Computed values

Compound  Case  Theory  Remark  (+1/0) charge transition level above the VBM of amorphous Y₂O₃ [eV]
V_O near the a-Y₂O₃/a-SiO₂ interface  4.3 Å into the amorphous Y2O3 from interface 1, at a site bonded to 3 Y  HISS  one site in one model; the glass itself may hold the carrier; the same calculation in HSE06 missed its lab check  4.90